Calculated properties

W at the coherent interface of Rh(111) with Ru(0001), one solute atom per 0.75 nm², matched at 1:1 surface cells, rotated by 0°, Ru strained by -0.6% and -0.6% | r²SCAN (remark: not checked against measurements; an idealized interface, with no sites tried inside the Ru; the host has moments that may be an artifact; the conductor would break within itself first) | surface segregation energy of the solute at the Ru fracture surface relative to a substitutional site in bulk Rh (negative = favorable) 2.78 eV